Compound	Space group	Functional	Mean Bader charge (La) [e]	Mean Bader charge (Ru) [e]	Mean Bader charge (In) [e]	Mean Bader charge (Ge) [e]
La3RuIn3Ge2	P-62m	DFT (r2SCAN)	1.39	-1.15	-0.07	-1.40